DFT results

Formula  Symmetry  Case  Functional  Remark  Result
a-InGaZnO (In:Ga:Zn = 1:1:2)  -  O atom (bonded to 1 Ga and 3 Zn; 2.99 Å from the defect) at an O vacancy (charge 0; the missing O was bonded to 1 In, 1 Ga and 2 Zn; nearest metals Zn at 1.6 Å, In at 1.9 Å, Zn at 2.3 Å, Ga at 2.5 Å and Zn at 3.2 Å)  DFT (r2SCAN)  such values missed their lab check; a learned potential made the glass; it may ionize in a larger cell; includes a lasting rearrangement of the glass  ¹⁷O quadrupole coupling constant (C_Q) -2.45 MHz; η$_Q$ 0.10
interstitial O in amorphous Ga2O3  -  at a site where it rests at charge 0 as a peroxide ion, with O bonded to Ga at 1.93 Å, Ga at 1.96 Å, and O bonded to Ga at 2.03 Å, Ga at 2.12 Å, Fermi level at the conduction band minimum, against ½O2  HSE06 (relaxed in HSE06)  a learned potential made the glass; not checked against measurements, and a related check on crystals missed; one site in one model  defect formation energy, q = 0 1.30 eV; defect formation energy, q = -2 -2.28 eV
bare monoclinic-phase HfO$_2$ ($\bar{1}$11) substrate  -  surface O atom (bonded to Hf, and to W of the adsorbate; 0.6 Å above the adsorbate-free surface's top heavy atom) beside reacted WF6 (split into F5W (on Hf and O) and F (on Hf)), at a coverage of 0.76/nm²  PBEsol ΔSCF on r2SCAN+rVV10 geometries  its lab check passed, but had no case like this; other products may be lower  E$_B$(O 1s) (adsorbate-free surface E$_{vac}$ = 0, calibrated to one experimental line) 536.09 eV; E$_B$(O 1s) − E$_B$(substrate O 1s) 0.43 eV
hydrolysis of SiF$_3$–OSi(OH)$_3$ (a cluster mimicking SiO$_2$) at the Si–O bond promoted by HF(aq)  -  3 added explicit waters, c(etchant) = 1 mol/L, along the associative path  PBE0-D3(BJ)/SMD//B3LYP-D4  this method missed its lab check; in ωB97M-V/SMD it lies below a neighboring minimum, so is no barrier from that side  ΔG(separated reactants → TS2) at 25 °C with 2 H transfers in TS2 12.9 kJ/mol; Gibbs free energy of TS3 (H transfer) relative to the separated reactants at 25 °C 30.3 kJ/mol
zinc-blende AlAs  F-43m  interstitial Mg, charge +2, no free-carrier scattering, 1e20 defects/cm³  PBEsol (partly with r2SCAN force constants) + T-matrix and Boltzmann transport  the same calculation in r2SCAN missed its lab check on dopants that give free carriers; the defect's scattering is probably a little low  lattice thermal conductivity suppression (1 − κ$_L$/κ$_L$,0) at 300 K 40 %; defect contribution to the thermal resistivity at 300 K 9.5 m K/kW
a-Ta$_2$O$_5$ (4.7 OH/nm²)  -  reaction Ru(tmm)(CO)3 → Ru(tmm)(CO)2* + CO (Ru(tmm)(CO)3 = tricarbonyl(trimethylenemethane)ruthenium) at a full inhibitor layer of butanethiol (bound by BuSH + OH* → C4H9S* + H2O; 3.1 per nm²), less one molecule per cell,, lateral cell area: 1.27 nm²  r2SCAN+rVV10  an unconfirmed saddle; one patch of a glass that a learned potential made; the slab has a lower form  reacting Ru–O bond distance at the saddle point 2.72 Å; reacting Ru–C bond distance at the saddle point 2.68 Å
the gas-phase dissociative electron attachment e⁻ + InMe2(OH2) → InMe(OH2)⁻ (as loosely held pieces) + CH3  -  -  ωB97M-V//ωB97X-D3(BJ)  not checked against measurements  thermochemical threshold at 0 K 0.99 eV
α-Al$_2$O$_3$(0001)-supported Ta_2 cluster (bare support)  -  most favorable lying-down configuration  r2SCAN+rVV10  -  d$_{min}$(Ta-Ta) in the cluster 2.43 Å; nearest-neighbor distance to a surface O atom 2.09 Å; net atomic charge summed over the cluster, Bader method 0.93 e; cluster net spin magnetic moment from Hirshfeld analysis 1.1 μ_B; energy to detach the cluster from the support with its shape held frozen (positive if bound) 5.75 eV
one Ne atom on substrate-free graphene with a hexagonal six-vacancy cluster and O_C substitutions at its 6 rim sites  -  -  HSE06-D3(BJ) on r2SCAN+rVV10 geometries  r2SCAN+rVV10 missed its lab check on the few such cases measured  physisorption energy (negative if bound) -0.040 eV
gaseous Mo(PH3)  -  name: (phosphine)molybdenum  B2GP-PLYP-D3(BJ)//ωB97X-D3(BJ)  not checked against measurements; a species has a lower, rearranged form; the ion is at best metastable  adiabatic electron affinity (AEA) 0.28 eV
a-InGaZnO (In:Ga:Zn = 4:1:1)  -  O atom (bonded to 4 In; 3.60 Å from the defect) at an O vacancy (charge +2; the missing O was bonded to 2 In and 1 Ga; nearest metals In at 2.1 Å, In at 2.2 Å, Ga at 2.2 Å, In at 3.2 Å and In at 3.9 Å)  LAK on r2SCAN geometries  such values missed their lab check; a learned potential made the glass  ¹⁷O quadrupole coupling constant (C_Q) -2.02 MHz
dipolar dissociation (DD) channel e⁻ + HfO(OH) → [OH]⁻ + [HfO]⁺ + e⁻ (gas phase)  -  -  CCSD(T)//ωB97X-D3(BJ)  not checked against measurements  thermochemical threshold at 0 K 10.67 eV
Ir  Fm$\bar{3}$m, #225  freestanding 0.77-nm-thick (100)-oriented thin film, thickness: 4 atomic layers, top-side adsorbate: ordered H at 6.7 atoms/nm², temperature: 300 K, transport direction: [011]  PBEsol on rescaled r2SCAN geometries  not checked against measurements  ballistic Landauer conductance per width 17.1 G₀/nm; specific ballistic conductance G$_b$/A 1.73 ×10¹⁵ S/m²; specific ballistic conductance (G/A) divided by its bulk value 0.845; conductivity relative to bulk at the same constant relaxation time 0.534; ballistic conductance ratio G/G$_{clean}$ (same crystallographic direction) 0.770
cubic BN  -  C$_{N}$, charge -1, defect conc. 1E20 cm-3, w/o free-carrier scattering  HSE06 (partly with r2SCAN force constants) + T-matrix and Boltzmann transport  the same calculation in r2SCAN missed its lab check on dopants that give free carriers; the defect's scattering is probably a little low  average inverse relaxation time for phonon-defect scattering at 3 THz (force-constant change ΔK only) 0.00092 ns⁻¹; average inverse relaxation time for phonon-defect scattering at 4 THz (force-constant change ΔK only) 0.0035 ns⁻¹; average inverse relaxation time for phonon-defect scattering at 6 THz (force-constant change ΔK only) 0.023 ns⁻¹; average inverse relaxation time for phonon-defect scattering at 8 THz (force-constant change ΔK only) 0.081 ns⁻¹; average inverse relaxation time for phonon-defect scattering at 12 THz (force-constant change ΔK only) 0.46 ns⁻¹; average inverse relaxation time for phonon-defect scattering at 16 THz (force-constant change ΔK only) 2.6 ns⁻¹
α-cristobalite SiO2(101) with 4.9 single silanols per nm²  -  reaction O-GaEt2* + NH3 → O-GaEt(NH2)* + C2H6 (co-reactant's ligand exchange; following O-H* + GaEt3 → O-GaEt2* + C2H6; the grafted Ga is bonded to one O and one OH of the surface), 1.63 nm² cell  RPBE//r2SCAN+rVV10  not checked against measurements  reactant adsorption energy (negative if bound) -0.73 eV; reaction energy from separated reactants to separated products -0.79 eV; best-site reaction energy including product desorption, from separated reactants to separated products (best of the sites found) -0.91 eV; E$_{rxn}$ with the gaseous product still adsorbed, relative to the separated reactants -0.53 eV; energy needed to release the adsorbed product into the gas phase -0.26 eV
TaN  P$\bar{6}$m2, #187  WC-type, uniaxial strain perpendicular to (10$\bar{1}$0), lateral lattice parameters fixed  DFT (r2SCAN)  -  bond distance r_Ta–N (bond with the largest elongation, ε$_{tensile}$ = 0%) 2.226 Å; bond distance r_Ta–N (bond with the largest elongation, ε$_{tensile}$ = 1.2%) 2.241 Å; bond distance r_Ta–N (bond with the largest elongation, ε$_{tensile}$ = 3%) 2.263 Å; bond distance r_Ta–N (bond with the largest elongation, ε$_{tensile}$ = 6%) 2.306 Å; bond distance r_Ta–N (bond with the largest elongation, ε$_{tensile}$ = 9%) 2.355 Å; bond distance r_Ta–N (bond with the largest elongation, ε$_{tensile}$ = 12%) 2.412 Å